formula & space group & theory & remark & energy of mixing from Cs2PuCl6 and Cs2PuBr6 in the P-3m1 structure [meV/atom] \\
\hline
Cs$_2$PuBr$_3$Cl$_3$ & P1, triclinic & DFT-r2SCAN & doubtful: it includes the strain energy of another functional's geometry & 3.473 \\